We ran r2SCAN meta-GGA on the point defect $\mathrm{Sn_{P}}$ in zincblende BP in F$\bar{4}$3m and found that its d$_{NN}$(Sn–B) at q = -1 is 2.14 Å and its off-center distance of the Sn dopant, charge state -1 is 0.01 Å.